First-principles data

Compound	Case	Theory	Remark	ΔE_des of the etch product [eV]
amorphous HfF4	reaction Hf(OCH3)2* + 2 F* → Hf vacancy + HfF2(OCH3)2(g) at a top Hf atom (originally bonded to 6 F), 1.39 nm² cell	RPBE//r2SCAN+rVV10	not checked against measurements; one site of one small amorphous model	0.97
MnCl₂ (101̄4) surface	reaction Mn* + 2 Cl* → Mn vacancy + MnCl2(g) at a top Mn atom (originally bonded to 5 Cl), surface area of 1.58 nm² per cell	HSE06-D3(BJ)//r2SCAN+rVV10	not checked against measurements	3.01
fluorinated monoclinic ZrO2(-111), with 18.0 F per nm²	reaction ZrCl3* + F* → Zr vacancy + ZrFCl3(g) at a top Zr atom (originally bonded to already come out onto the surface, 6.4 Å from its site, and has 6 F), in a rebuilt form of the surface, 1.33 nm² cell	RPBE//r2SCAN+rVV10	not checked against measurements; the surface has many rebuilt forms, and lower ones may exist; the surface is metastable, as it has a lower form	0.60
(101̄4) NiCl₂ with one additional NiCl₂ unit	reaction Ni(acac)* + Cl* → NiCl(acac)(g) at the added Ni atom (originally bonded to 4 Cl), surface area of 1.44 nm² per cell	HSE06-D3(BJ)//r2SCAN+rVV10	not checked against measurements	1.85